First-principles data

r2SCAN meta-GGA gives interstitial Na in monoclinic NaGaSi2O6 (C2/c) a binding energy of one added Na atom of -1.78 eV and a voltage for one added Na atom of -1.78 V.
r2SCAN meta-GGA predicts that interstitial Na in monoclinic Na2CaMg(PO4)2 (P21/c) has a binding energy of one added Na atom of -3.39 eV, a voltage for one added Na atom of -3.39 V and a volume that one added Na atom takes up of 41.0 Å³.